Computed values

Compound & Symmetry & Method & Remark & Formation energy from the elements [eV per atom] \\
\hline
Pb$_2$CoZnO$_4$ & P4/mmm & DFT (PBE) & doubtful: it includes the strain energy of another functional's geometry & -0.84 \\